Computed values

Formula	Space group	Functional	Calculated VBM–CBM gap [eV]
BaInP2Rb	P-4m2, #115	DFT (PBEsol)	0.00